Compound  Symmetry  Functional  Photon energy at which an insulator's absorption reaches 5 per μm by DMFT [eV]  Solar absorptance of a 200 nm film by DMFT [%]  Absorption coefficient at 633 nm by DMFT [per μm]  Reflectance at 633 nm by DMFT [%]  Gap of the paramagnet in DMFT's optics [eV]
orthorhombic Ni2SiO4  Pnma  r2SCAN+DMFT at 600 K with no U on the anions  5.3  0.0  0.0  8  4.0